Task: estimate the LAK on r2SCAN geometries result for carbon-doped cubic BN (space group F-43m), 6.25% N-site substitution, 5.3×10²¹ cm⁻³ (regularly spaced neutral dopants, constrained to the pristine r2SCAN cell, no SO coupling) (remark: the same calculation in HSE06 missed its lab check).
Answer: calculated energy gap change due to doping, between the band edges of host character -0.354 eV

Task: estimate the LAK on r2SCAN+rVV10 geometries result for Se-site-doped 2H-MoSe2 (P63/mmc) with an atomic ratio O/(Se + O) of 2.08% (6.7×10²⁰ cm⁻³) (ordered uncharged dopants in a bulk layered crystal, r2SCAN+rVV10-optimized lattice of the undoped material, spin-orbit effects ignored) (remark: the same calculation in HSE06 missed its lab check).
Answer: calculated energy gap change due to doping, between the band edges of host character -0.009 eV

Task: estimate the LAK on r2SCAN geometries result for SiGe (F-43m) with V on 3.12% of the Ge sites (7.3×10²⁰ cm⁻³) (ordered alloy, periodic array of neutral dopants, at the undoped r2SCAN lattice, no spin-orbit coupling) (remark: the same calculation in HSE06 missed its lab check).
Answer: calculated energy gap change due to doping, between the band edges of host character 0.107 eV

Task: estimate the r2SCAN result for Zn2SnO4 (P4122) doped to 3.1×10²¹ cm⁻³ with W on the Sn sublattice (25% of sites) (regularly spaced neutral dopants, constrained to the pristine r2SCAN cell, no SO coupling) (remark: the same calculation in HSE06 missed its lab check; dopant states pin the Fermi level, so the carrier count is an estimate).
Answer: calculated energy gap change due to doping, between the band edges of host character 0.248 eV

Task: estimate the HSE06 on r2SCAN geometries result for BP (F-43m) with O on 6.25% of the P sites (2.7×10²¹ cm⁻³) (periodic array of neutral dopants, at the undoped r2SCAN lattice, site symmetry 3m, no spin-orbit coupling) (remark: not checked against measurements; other states lie between the host-like edges).
Answer: calculated energy gap change due to doping, between the band edges of host character 0.297 eV and calculated gap between occupied and unoccupied bands of the doped supercell at the sampled k-points 0.821 eV

Task: estimate the TASK on r2SCAN+rVV10 geometries result for 2H-MoTe2 (P63/mmc) with Tc on 4.17% of the Mo sites (5.4×10²⁰ cm⁻³) (bulk layered crystal, periodic array of neutral dopants, at the undoped r2SCAN+rVV10 lattice, site symmetry mm2, no spin-orbit coupling) (remark: not checked against measurements; another form is close in energy, and other methods may prefer it; other states lie between the host-like edges).
Answer: calculated energy gap change due to doping, between the band edges of host character -0.009 eV

Q: What does r2SCAN give for InAlP2 (P-4m2) with Mg on 12.5% of the Al sites (1.4×10²¹ cm⁻³) (ordered alloy, periodic array of neutral dopants, at the undoped r2SCAN lattice, no spin-orbit coupling) (remark: the same calculation in HSE06 missed its lab check)?
A: The calculated energy gap change due to doping, between the band edges of host character is 0.018 eV.